Computed values

Calculations on silver at the molybdenum position in Mo3 Te4 in R-3 (1 in 12) with PBEsol yield a theoretical energy of the lowest unoccupied state relative to the highest occupied state of 0.000 eV.
Calculations on a sheet of nickel diselenide with LDA yield a theoretical energy of the lowest unoccupied state relative to the highest occupied state of 0.000 eV.
Calculations on a neutral arsenic-site vacancy (next to 3 Al and 1 In) in Al1 As3 Ga1 In1 in P3m1 (24-atom cell) with optPBE-vdW (remark: doubtful: the moment doesn't fit the electron count, so bands are partly filled on this k-mesh) yield a theoretical energy of the lowest unoccupied state relative to the highest occupied state of 0.000 eV.
With PBEsol, we obtain for cobalt at the phosphorus position in Mg2 N3 P1 in Cmc2_1 (8.33% Co) a theoretical energy of the lowest unoccupied state relative to the highest occupied state of 0.718 eV.